{"compound": "(3 0 -1)-oriented monoclinic ScBO3 surface", "space_group": "C2/c", "method": "r²SCAN", "VBM depth below vacuum [eV]": 6.9}
{"compound": "Te7O6F30", "space_group": "P-1", "system": "(100) surface", "method": "r2SCAN+rVV10", "VBM depth below vacuum [eV]": 10.1}
{"compound": "(0001)-oriented rhombohedral TbGeSe3 surface", "space_group": "R-3", "method": "r2SCAN+D4", "remark": "4f levels left out", "VBM depth below vacuum [eV]": 6.5}
{"compound": "(0 0 1)-oriented monoclinic BaCu2ThS4 surface", "space_group": "C2/m", "method": "r²SCAN", "VBM depth below vacuum [eV]": 2.5}
{"compound": "Tb2CdS4", "space_group": "Pnma", "system": "(010) surface", "method": "r²SCAN", "remark": "4f levels left out", "VBM depth below vacuum [eV]": 6.2}
{"compound": "Na2AgAs", "space_group": "Pnma", "system": "(100) surface", "method": "r2SCAN+rVV10", "VBM depth below vacuum [eV]": 3.2}
{"compound": "Sr4Cd2As2Se3", "space_group": "P-3m1", "system": "(01-17) surface", "method": "r2SCAN+rVV10", "VBM depth below vacuum [eV]": 3.8}
{"compound": "(1 0 0)-oriented monoclinic AcSe2 surface", "space_group": "P21/c", "method": "r2SCAN+rVV10", "VBM depth below vacuum [eV]": 5.3}
{"compound": "(0 0 1)-oriented monoclinic Sr21Sm2O24 surface", "space_group": "P2/m", "method": "r²SCAN", "remark": "4f levels left out", "VBM depth below vacuum [eV]": 3.7}
{"compound": "(1 0 2)-oriented tetragonal SrMgSbF surface", "space_group": "P4/nmm", "method": "r²SCAN", "VBM depth below vacuum [eV]": 3.6}
{"compound": "(11-20)-oriented rhombohedral Na3PO3S surface", "space_group": "R3c", "method": "r²SCAN", "VBM depth below vacuum [eV]": 4.6}
{"compound": "(1 1 -2)-oriented monoclinic AlHfF7 surface", "space_group": "P21/c", "method": "r²SCAN", "VBM depth below vacuum [eV]": 9.3}
{"compound": "(0 1 0)-oriented orthorhombic ZnInAsTe surface", "space_group": "Pmn21", "method": "r2SCAN+rVV10", "VBM depth below vacuum [eV]": 5.2}
{"compound": "(0 0 1)-oriented tetragonal LiBa2ScSi2 surface", "space_group": "P-4m2", "method": "r²SCAN", "VBM depth below vacuum [eV]": 1.9}
{"compound": "(1 0 2)-oriented tetragonal ZnIn2GeP4 surface", "space_group": "I-42m", "method": "r2SCAN+rVV10", "VBM depth below vacuum [eV]": 5.4}
{"compound": "(1 0 0)-oriented monoclinic CaGe surface", "space_group": "P21/c", "method": "r²SCAN", "VBM depth below vacuum [eV]": 2.8}
{"compound": "(1 1 0)-oriented cubic Si4CS6 surface", "space_group": "F-43m", "method": "r2SCAN+rVV10", "VBM depth below vacuum [eV]": 5.4}
{"compound": "(1 1 1)-oriented monoclinic (NH4)2C4O4 surface", "space_group": "C2/m", "method": "r2SCAN+rVV10", "VBM depth below vacuum [eV]": 6.0}
{"compound": "(1 0 1)-oriented orthorhombic Li2C2 surface", "space_group": "Immm", "method": "r²SCAN", "VBM depth below vacuum [eV]": 5.7}
{"compound": "(1 0 1)-oriented monoclinic KAgMgSnO4 surface", "space_group": "P21/c", "method": "r²SCAN", "VBM depth below vacuum [eV]": 4.4}
{"compound": "(1 0 0)-oriented orthorhombic LaBiO3 surface", "space_group": "Pnma", "method": "r²SCAN", "VBM depth below vacuum [eV]": 4.0}
{"compound": "(1 0 0)-oriented orthorhombic La2RhTaO7 surface", "space_group": "Imma", "method": "r²SCAN", "VBM depth below vacuum [eV]": 3.5}
{"compound": "(1 0 0)-oriented LaFeO3 perovskite surface", "space_group": "Pnma", "method": "r2SCAN+U", "VBM depth below vacuum [eV]": 5.7}
{"compound": "(1 0 0)-oriented orthorhombic CrTa2O8 surface", "space_group": "Pnma", "system": "ISPIN = 1", "method": "r²SCAN", "VBM depth below vacuum [eV]": 7.8}